Calculated properties

compound  symmetry  theory  remark  result
WTeO6  Pmmn  LDA  doubtful: it includes the strain energy of another functional's geometry  E_f -1.6 eV per atom
2H-CuInO2  P63/mmc  PBE  -  calculated lowest direct band-gap energy E_dir 0.775 eV